surface reaction NH_ad → H_ad + N_ad on Ru(10$\bar{1}$5) in the presence of 8.9 coadsorbed NH per nm², surface cell area 1.35 nm²
functional: r2SCAN+rVV10//rev-vdW-DF2
remark: not checked against measurements; the layer rearranges into a higher form than its reference, and a lower one may exist
Δ$_{r}$E for separately adsorbed species: -0.05 eV

amorphous multicomponent oxide with In, Ga and Zn cations in a mole ratio of 3:1:2, O atom (bonded to 3 In and 1 Zn; 3.35 Å from the defect) at an O vacancy (charge 0; the missing O was bonded to 2 In, 1 Ga and 1 Zn; nearest metals In at 1.7 Å, Ga at 1.8 Å, In at 2.7 Å, Zn at 2.7 Å and Ga at 3.6 Å)
functional: HSE06 on r2SCAN geometries
remark: such values missed their lab check; a learned potential made the glass
C_Q (e²qQ/h) of ¹⁷O: -2.32 MHz

InGaAs2, recoiling As atom, CuAu-ordered zinc blende structure, bonded to 2 Ga and 2 In, 144-atom cell at 0 K, kicked along [-1 0.89 0.53], 12° from pointing at a bonded neighbour, on a line that passes 0.5 Å from the Ga atom 2.4 Å ahead, one trajectory after a recoil of 10.9 eV
functional: r2SCAN molecular dynamics
ΔE$_{pot}$ at 60.41 fs (relative to the pristine crystal): 4.45 eV
ΔE$_{pot}$ at 92.69 fs (relative to the pristine crystal): 7.59 eV
ΔE$_{pot}$ at 140.48 fs (relative to the pristine crystal): 6.92 eV
ΔE$_{pot}$ at 199.79 fs (relative to the pristine crystal): 7.86 eV
ΔE$_{pot}$ at 304.79 fs (relative to the pristine crystal): 7.41 eV
ΔE$_{pot}$ at 454.79 fs (relative to the pristine crystal): 7.15 eV

Sb_5 cluster on uncovered β-Si$_{3}$N$_{4}$(0001), putative global minimum, unreacted with the surface
functional: PBEsol
remark: the same calculation in r2SCAN+rVV10 missed its lab check; the surface is metastable, as it has a lower form
energy gain per atom on clustering of isolated adatoms (positive if clustering is favourable): 0.62 eV
detachment energy of one atom to an isolated adatom: -0.48 eV
E$_{b}$/n relative to isolated gas-phase atoms (positive = bound): 3.92 eV

aqueous conversion of [Zn(C7H3NO4)(H2O)4] (octahedral, singlet, ligand bound by 1 carboxyl O and 1 ring N) to [Zn(C7H3NO4)(H2O)3] (trigonal bipyramidal, singlet, ligand bound by 1 carboxyl O and 1 ring N), balanced by liquid water; ligand, in any protonation state: dipicolinate
functional: PBE0-D3(BJ)/SMD//B3LYP-D4 with no outer waters
remark: not checked against measurements
standard Gibbs free energy change at 25 °C: -4.9 kJ/mol

monoclinic HfO2 (P21/c), F on O's site next to Mg on Hf's site, charge 0, spin 1/2, on the O site with 3 Hf at a mean 2.08 Å, about C1 symmetry, nucleus: O with 1 Mg at 2.17 Å and 2 Hf at 2.17 to 2.23 Å, with the most spin
functional: HSE06
remark: this charge is never the stable one
¹⁷O hyperfine coupling (A$_{xx}$ + A$_{yy}$ + A$_{zz}$)/3: -44.2 MHz
¹⁷O dipolar hyperfine coupling T (A∥ = a$_{iso}$ + 2T): -127 MHz
e²qQ/h for ¹⁷O: -15.0 MHz
η: 0.08
atomic spin population (Voronoi partitioning): 0.862 electrons
s-orbital spin population in the atom's PAW sphere: 0.012 electrons

SiO2 on the polar faces of 4H-SiC, O atom (bonded to 1 Si at 1.60 Å and 1 Sb at 2.01 Å with an angle of 112°; bonded to the added Sb; 2.9 Å into the amorphous SiO2 from the interface at the Si face (0001) of 4H-SiC) at a Si dangling bond (backed by three O) with Sb in place of the Si (charge 0; 4.8 Å into the amorphous SiO2 from the interface at the Si face (0001) of 4H-SiC) in a stack
functional: r2SCAN ΔSCF on HSE06 geometries
remark: atoms' shifts narrowly missed their lab check; one small model of the interface
XPS binding-energy shift of O 1s from the same atom's defect-free value: -1.00 eV

O$_{2}$ + bare WC(0001) (W-terminated) system, adsorbed as the whole molecule, 1.14 per square nanometre
functional: vdW-DF2
remark: at best metastable, as a reacted form is lower in r2SCAN+rVV10
min. d(O–W), adsorbate O to surface W: 1.90 angstrom

CH$_{2}$CH$_{2}$OH adsorbed on Mo(110) already carrying 3.6 PF$_{3}$ adsorbates per square nanometre, surface cell area 1.12 nm²
functional: rev-vdW-DF2
minimum bond length from adsorbed-species carbon to surface molybdenum: 2.32 angstrom
minimum bond length from adsorbed-species hydrogen to surface molybdenum: 2.12 angstrom
minimum bond length from adsorbed-species oxygen to surface molybdenum: 2.30 angstrom
max. C-H bond length (adsorbate): 1.14 angstrom
C-C bond length of the adsorbed species: 1.51 angstrom
r(C–O) within the adsorbate: 1.52 angstrom

CH/NbSi$_{2}$(10$\bar{1}$2) (Si-terminated, Si precoverage 3.9 nm⁻²), surface cell area 1.53 nm²
functional: rev-vdW-DF2
remark: this method missed its lab check on clean surfaces; the surface itself rearranges; an adsorbed state may be short-lived; the search may have missed a lower arrangement of the layer
E$_{form}$ using CH$_{4}$ gas and H$_{2}$ gas as references: 0.87 eV
shift in adsorption energy vs. the clean surface (positive if weaker): 0.14 eV

copper (Fm$\bar{3}$m, cubic), (111) cleavage through a layer of substitutional In on Cu sites, 18.09 In atoms/nm² (1 per primitive in-plane cell), charge-neutral supercell, cleaved between atomic layers 2.06 Å apart
functional: RPBE on rescaled r2SCAN geometries
remark: not checked against measurements
change in rigid work of separation per In atom relative to the pure crystal: -0.53 eV
rigid-block cohesive strength estimated at the separation of maximum traction in r2SCAN: 6.28 GPa
relative change in maximum cleavage stress with respect to the pristine crystal, estimated at the separation where the r²SCAN traction peaks: -63.7 %

titanium disilicide (Cmcm, orthorhombic), V_Ti–P complex, vacancy creation plus P insertion beside 8 Si, PH$_{3}$ dissociating to supply P and give off H$_{2}$, removed Ti at the pure element's chemical potential
functional: PBEsol on rescaled r2SCAN geometries
remark: not checked against measurements
energy of solution ΔE$_{sol}$ (ZPE not included): 4.17 eV
energy of solution corrected for zero-point vibrations using r2SCAN frequencies: 3.99 eV

H-terminated Ge(100)-(2×1) with one H per dimer atom, reaction Ge-H* + Hf(NEtMe)4 → Ge-NEtMe* + HfH(NEtMe)3 (ligand's swap with surface hydrogen), 1.28 nm² surface cell
functional: transition-state theory on ωB97M-V//r2SCAN+rVV10
remark: not checked against measurements; crowded by its periodic images; the products lie above the transition state
log10 of the rate constant in s⁻¹ from the adsorbed state at 100 °C: -2.4
log10 of the rate constant in s⁻¹ from the adsorbed state at 200 °C: 0.8
log10 of the rate constant in s⁻¹ from the adsorbed state at 300 °C: 2.8
log10 of the rate constant in s⁻¹ from the adsorbed state at 400 °C: 4.3

the reaction HfCp2N* → HfCpN* + (Cp)* on Hf/N-terminated HfN(100)
functional: optB88-vdW//rev-vdW-DF2
remark: the same calculation in rev-vdW-DF2 missed its lab check; an adsorbate's ring lies on the surface, and has nearly left its metal
forward barrier E$_{a}$,fwd, referenced to the adsorbed reactant: 0.33 eV

monoclinic ZrO2 (P21/c), Cl on O's site next to Nb on Zr's site, in its lowest form at each charge
functional: r²SCAN
remark: one charge would lose its carrier to a band; not checked against measurements
ε(-1/0) − E$_{v}$: 4.16 eV
linear pressure coefficient of ε(0/-1) − E$_{VBM}$: 21 meV/GPa
pressure coefficient of the energy separation from the (0/-1) level up to the CBM: -20 meV/GPa

alpha-Al2O3 (R-3c), C on Al's site next to a vacancy of Al, charge +1, spin 3/2, about C1 symmetry, nucleus: O with 4 Al at 1.86 to 2.04 Å, 9.98 Å from the atom with the most spin
functional: HSE06
remark: a state with opposed spins is lower; the ground state is unsure
p-orbital spin population in the atom's PAW sphere: 0.120 electrons

interstitial C at the coincidence interface of Si-terminated CoSi2(111) with N-terminated WC-type TaN(0001), one solute atom per 0.86 nm², matched at 7:12 surface cells, rotated by 10.9°, TaN strained by -2.2% and -2.2%
functional: PBEsol
remark: not checked against measurements; an idealized interface, with no sites tried inside the TaN; it's nearly two separate defects in one place; a lower structure may exist; the clean interface may be only metastable
segregation energy from its most stable form, which pushes one Co off its site into an interstice, in bulk CoSi2 (negative if bound) (most stable site): -2.25 eV

the aqueous cleavage of the Si-H bond of SiH2(NH2)-H (a cluster model of hydrogen-rich nitride or polysilazane) by HF2⁻, 3 further explicit waters, etchant at 1 mol/L, associative path
functional: ωB97M-V/SMD//B3LYP-D4
remark: this method missed its lab check; the change with temperature is unreliable; probably overstates the barrier, as another protonated group would leave first
Gibbs free energy barrier at 80 °C (largest rise from the reactants or any preceding minimum): 67.7 kJ/mol
log10 of the reaction rate per bond in 1/s from the Eyring equation at 80 °C with 1 M etchant: 2.9

intermediate in the aqueous cleavage of the Sc-N bond of Sc(OH)F(H2O)-NHSc(OH)2(H2O) (a cluster model of ScN) by H2O2 (keeping its O-O bond), 3 further explicit waters, etchant at 1 mol/L, a path on which the metal first binds the new group; at this point: with the bond whole and a new group other than water on the metal
functional: ωB97M-V/SMD//B3LYP-D4
Wiberg index of the scissile Sc–N bond to the leaving group: 0.47
net atomic charge of the scandium centre from intrinsic atomic orbitals: 1.39 e
IAO partial charge of the leaving nitrogen atom: -0.99 e

(001)-oriented polar orthorhombic ZrO$_{2}$ (space group Pca2_1) between short-circuited (110)-oriented tungsten electrodes, 8 cation planes thick, bcc W strained to fit the film, abrupt single-domain model, polarization counted from cubic fluorite, with 1/2 O added and 1/2 H added for each outermost cation at its top interface, polarized toward the top interface, planes counted from the interface that the polarization points away from
functional: r2SCAN+rVV10
remark: not checked against measurements
avg. cation Bader charge, cation plane no. 7: 2.68 e
avg. cation Bader charge, cation plane no. 8: 2.51 e

O$_{2}$ adsorbed on monolayer MoSe$_{2}$ (freestanding), adsorbed as the whole molecule, 0.66 per square nanometre
functional: ωB97M-V//r2SCAN+rVV10
remark: not checked against measurements; at best metastable, as a reacted form is lower in r2SCAN+rVV10
electronic adsorption energy ΔE$_{ads}$, exothermic negative: -0.11 eV

MoBr$_{4}$ on Si-terminated Mo$_{5}$Si$_{3}$(110)
functional: rev-vdW-DF2
remark: some starts fell apart, so it may be short-lived
minimum bond length from adsorbed-species molybdenum to surface silicon: 2.45 angstrom
shortest molybdenum-molybdenum bond from adsorbate to surface: 2.90 angstrom
minimum bond length from adsorbed-species bromine to surface molybdenum: 2.68 angstrom
max. Mo-Br bond length (adsorbate): 2.65 angstrom

a bilayer of α-In2Se3-type In2Te3 (fourfold side down) on α-In2Se3-type In2Te3 (fourfold side up) midway between AcBbA BaAcB and AcBbA CbBaC stacking, sites lettered from the bottom, anions in capitals
functional: HSE06-D3(BJ) on r2SCAN+rVV10 geometries
remark: not checked against measurements; sensitive to the layer spacing, which this method didn't relax
energy relative to AcBbA BaAcB stacking: 30.85 meV per unit cell

amorphous In$_{2}$O$_{3}$ (a-In$_{2}$O$_{3}$), O atom (bonded to 4 In; 2.54 Å from the defect) at an O vacancy (charge +2; the missing O was bonded to 4 In; nearest metals In at 2.2 Å, In at 2.6 Å, In at 2.7 Å, In at 2.8 Å and In at 3.6 Å)
functional: r²SCAN
remark: such values missed their lab check; a learned potential made the glass; includes a lasting rearrangement of the glass
C_Q (e²qQ/h) of ¹⁷O: -1.78 MHz
quadrupole asymmetry parameter η: 0.65

β-gallium oxide, iron-hydrogen pair ($\mathrm{Fe_{Ga}}$–$\mathrm{H_{i}}$), charge 0, spin 2, on the Ga site with 6 O at a mean 2.00 Å, about C1 symmetry, nucleus: Ga with 4 O at 1.81 to 1.86 Å, 3.38 Å from the atom with the most spin
functional: HSE06
remark: the isotropic part lacks core polarization
isotropic hyperfine parameter a(⁶⁹Ga): 9.51 MHz
anisotropic part (A∥ − a$_{iso}$)/2 of the ⁶⁹Ga hyperfine interaction: 0.68 MHz

4H-silicon carbide, scandium on the silicon site paired with vanadium on the silicon site, 4H polytype, charge +1, spin 1/2, on the quasi-cubic site of Si and the quasi-cubic site of Si, about C1 symmetry, nucleus: Si with 4 C at 1.86 to 1.88 Å, 1.86 Å from the atom with the most spin
functional: r2SCAN on HSE06 geometries
atomic spin population (Voronoi partitioning): -0.001 electrons

the aqueous equilibrium [Co(NO3)(H2O)5]²⁺ ⇌ [Co(NO3)(OH)(H2O)4]⁺ + H⁺, ligand, in any protonation state: nitrate
functional: PBE0-D3(BJ)/SMD//B3LYP-D4 with 12 explicit outer waters
remark: the same calculation in ωB97M-V/SMD missed its lab check; the method's mean absolute error on like measurements is 2.2 log units
acid ionization constant (pK_a) at 25 °C: 3.5

bond-breaking step CH$_{3}$OH* → CH$_{3}$O* + hydrogen adatom on iridium (211) with a preadsorbed CO density of 9.1 nm⁻², surface cell area 1.09 nm²
functional: harmonic transition-state theory on RPBE//rev-vdW-DF2
remark: the reactant is unbound in this method, so this means little
lg(k$_{fwd}$/s⁻¹) at 200 °C: 4.6
lg(k$_{fwd}$/s⁻¹) at 300 °C: 6.0
lg(k$_{fwd}$/s⁻¹) at 400 °C: 7.0

amorphous multicomponent oxide with In, Ga and Zn cations in a mole ratio of 4:1:1, In atom (bonded to 6 O at 2.12 to 2.41 Å), melt-quench model no. 7, without defects
functional: r²SCAN
remark: such values missed their lab check, which had only other elements; a learned potential made the glass
¹¹⁵In C_Q: 136 MHz
quadrupole asymmetry parameter η: 0.52

boron nitride (F$\bar{4}$3m, cubic), magnesium interstitial defect ($\mathrm{Mg_{i}}$), zero net charge
functional: HSE06 (partly with r2SCAN force constants) + T-matrix and Boltzmann transport
remark: the same calculation in r2SCAN missed its lab check; from a small supercell, whose images affect the defect strongly
lattice thermal conductivity at room temperature for a defect concentration of 1 × 10¹⁷ cm⁻³: 900 W/(m·K)
lattice component of the thermal conductivity at room temperature with 1 × 10¹⁸ defects per cm³: 860 W/(m·K)
lattice thermal conductivity at room temperature for a defect concentration of 1 × 10¹⁹ cm⁻³: 637 W/(m·K)
lattice contribution to the thermal conductivity at room temperature with 1 × 10²⁰ defects per cm³: 273 W/(m·K)

(001)-oriented polar orthorhombic HfO$_{2}$ (space group Pca2_1) between short-circuited (110)-oriented tungsten electrodes, 8 cation planes thick, bcc W strained to fit the film, abrupt single-domain model, polarization counted from cubic fluorite, with 1/2 H added for each outermost cation at its top interface, polarized toward the top interface
functional: LDA on r2SCAN+rVV10 geometries
remark: not checked against measurements; includes any change in the interface's reconstruction
hydrogenation energy of the interface relative to the stoichiometric one, referenced to H$_{2}$ at 0 K, uncorrected: -0.85 eV per H added

aluminum (Fm$\bar{3}$m, cubic), random distribution of Sn on the Al sublattice, N$_{defects}$/N$_{sites}$ = 25.0/100
functional: PBEsol
remark: the lattice partly rebuilt itself on relaxing; a cell changed shape, which a film might not allow
atomic RMSD from ideal lattice sites: 0.72 angstrom
largest principal strain against the equal-volume perfect lattice in any cell, good to 2 points: 11.5 %